Task: estimate the r²SCAN result for the (101) surface of Hg2SiS4 (I-42m) (10.1 Å film).
Answer: ionization potential 6.43 eV